{"compound": "BeCdSe2", "space_group": "Pmc21", "system": "(110) surface, 13.5 Å film", "method": "PBEsol+D3(BJ)", "remark": "doubtful: it includes the strain energy of another functional's geometry", "E_surf [J/m²]": 0.57}
{"compound": "HfSnGe2O8", "space_group": "Imm2, orthorhombic", "system": "(100) facet, 9.8 Å thick film", "method": "PBEsol", "E_surf [J/m²]": 0.98}
{"compound": "InMnF3", "space_group": "C2/m, monoclinic", "system": "(100) facet, 10.8 Å thick film", "method": "MACE-MPA-0 (machine-learned potential)", "remark": "not the ground state", "E_surf [J/m²]": 0.21}
{"compound": "V3Cr", "space_group": "Immm, orthorhombic", "system": "(010) facet, 6.2 Å thick film", "method": "PET-OMat-S (machine-learned potential)", "E_surf [J/m²]": 2.64}
{"compound": "Tl2S2Te", "space_group": "Cmc21, orthorhombic", "system": "(110) facet, 5.9 Å thick film", "method": "r2SCAN", "E_surf [J/m²]": 0.17}
{"compound": "WTiSi2C4", "space_group": "P3m1, trigonal", "system": "(11-20) facet, 7.9 Å thick film", "method": "PBEsol", "E_surf [J/m²]": 2.27}
{"compound": "MgLaNiAl", "space_group": "Cmc21, orthorhombic", "system": "(110) facet, 4.0 Å thick film", "method": "r²SCAN+rVV10", "E_surf [J/m²]": 1.24}
{"compound": "V3C2", "space_group": "R-3c, rhombohedral", "system": "(0001) facet, 4.6 Å thick film", "method": "PET-OMat-S (machine-learned potential)", "E_surf [J/m²]": 3.04}